First-principles data

Within PBE, CeNi₂GaAs (I4mm) is found to have a theoretical E_gap of 0.0 eV. The (111) surface of CoAl3 (Pm-3m) (10.9 Å film) was studied in PBEsol, where its average distance from each atom to its closest neighbor equals 2.563 Å, its film thickness measured between the outermost atomic centers equals 8.929 Å and its minimum distance between any two atoms equals 2.499 Å.